First-principles data

ScPt6Al (P4/mmm) was studied in DFT-r2SCAN, where its density of states within about 0.4 eV of the Fermi energy equals 0.541 states/eV per atom.
Within DFT (LDA), SnGe7 (R3) is found to have a density of states within about 0.4 eV of the Fermi energy of 0.247 states/eV per atom.
Within DFT-r2SCAN, Hf substituting for Ta (site 2 of 2) in 6R-TaSe2 (R3m) (25% Hf) is found to have a density of states within about 0.4 eV of the Fermi energy of 0.489 states/eV per atom.
Within SOGGA, an As(N) center in Zr3GaN2 (P6_3/mmc) (sublattice concentration 1/12) is found to have a density of states within about 0.4 eV of the Fermi energy of 0.416 states/eV per atom.